1. Co₆CuRuAl₄ [I4mm]: BEEF-vdW (remark: doubtful: the cell and its end members may not have kept one structure) Co₃CuAl₂–Co₃RuAl₂ mixing energy (P4mm endmembers as reference) 15.72 meV atom⁻¹